Formula & Case & Functional & Remark & Isotropic ¹H hyperfine coupling [MHz] & Principal ¹H hyperfine value (smallest in size) [MHz] & Principal ¹H hyperfine value (middle in size) [MHz] & Principal ¹H hyperfine value (largest in size) [MHz] \\
\hline
low-density amorphous InGaZnO$_4$ (4.75 g/cm³) & H atom (neighbours Zn at 1.75 Å (which has 3 O), In at 1.98 Å (4 O), In at 2.02 Å (4 O); nearest O at 2.55 and 2.61 Å) at an O vacancy holding one H (charge 0; as H on metal; the missing O was bonded to 3 In; nearest metals In at 1.8 Å, In at 2.0 Å, In at 2.2 Å, Zn at 3.1 Å and Zn at 3.3 Å) & HSE06 on r2SCAN geometries & not checked against measurements; a learned potential made the glass; it may ionize in a larger cell; this form is never the stable one in HSE06 & 148 & 142 & 143 & 159 \\